Simulation summary

crystal  symmetry  system  theory  remark  result
cubic Cu2ScAl  Fm-3m  -  RPBE  not checked against measurements  product of bulk resistivity and electron mean free path, ρ₀λ, for constant mean free path 12.5 ×10⁻¹⁶ Ω m²
AlCl2I on Al-terminated Al3Ti(110)  -  -  optB88-vdW//rev-vdW-DF2  the same calculation in rev-vdW-DF2 missed its lab check on binding energies  harmonic ΔG_ads at 200 °C, 10 Pa -0.83 eV; harmonic ΔG_ads at 300 °C, 10 Pa -0.56 eV; harmonic ΔG_ads at 400 °C, 10 Pa -0.30 eV
La2RhSi3  P6/mmm  r2SCAN structure  r²SCAN + SOC + Boltzmann transport with a constant relaxation time  the same calculation in r2SCAN missed its lab check on Hall coefficients for a constant mean free path  295 K ordinary Hall coeff. (low field, B along a, − for electrons, + for holes) -1.48 ×10⁻¹⁰ m³/C; normal Hall coefficient at 295 K in a weak magnetic field parallel to c (negative for n-type conduction) 33.5 ×10⁻¹⁰ m³/C; ordinary ⟨R_H⟩ (295 K, B → 0, orientation average) 10.2 ×10⁻¹⁰ m³/C
RhH(PF3)3 adsorbed on P-precovered Rh(111) with 5.1 P atoms per nm²  -  simulation cell of 1.57 nm² in the surface plane  rev-vdW-DF2  this method missed its lab check on clean surfaces  ΔE_form (ref. Rh(s), HF(g), PH3(g), H2(g)) -6.82 eV; shift in adsorption energy vs. the clean surface (positive if weaker) 1.13 eV
clean alpha-Al2O3 (0001)  -  etch step F2(g) → F (on 1 Al) + F (on 1 O) (F2 breaking its F-F bond), periodic slab with a lateral area of 1.37 nm²  r²SCAN+rVV10  -  E_HOMO − E_vac of the slab before reaction -6.70 eV; energy of the lowest unoccupied state of the initial slab, referenced to vacuum -1.34 eV; μ_⊥(products adsorbed) − μ_⊥(initial surface) per cell, positive toward the vacuum -0.42 e Å
Ti in place of one Si atom 1.9 Å below the Si-terminated NbSi2(10-12) surface  -  -  rev-vdW-DF2  -  height h of Ti above the top atoms of the bare surface -2.01 Å; off-site relaxation distance of titanium 0.19 Å; distance from the titanium atom to its nearest silicon neighbor 2.62 Å; distance from the titanium atom to its nearest niobium neighbor 2.63 Å; Bader charge on Ti 0.98 e; largest atomic displacement in the host lattice 0.14 Å
charge-compensated La/Gd co-doped polar orthorhombic HfO2 (Pca2_1) with La on 3.12% and Gd on 3.12% of cation sites and vacancies on 1.56% of O sites  -  zero external stress, single Hf30LaGdO63 SQS cell, concerted ferroelectric switching via tetragonal geometry  r²SCAN+rVV10  not checked against measurements; the tetragonal structure is distorted  energy barrier to polarisation reversal, ΔE_b 68.4 meV per formula unit; energy difference between the reversed and initial states at fixed dopant positions 33.7 meV per formula unit; spontaneous polarisation along c, taken as half the switched charge 48.8 μC cm⁻²
reaction Ru(C2H5)Cp(CO)2* + H* → Ru(C2H5)(CO)2* + CpH* on Ru(0001)  -  -  RPBE//rev-vdW-DF2  this method puts whole depositions too far uphill  reaction energy relative to isolated adsorbed species, without coadsorbate interactions -0.70 eV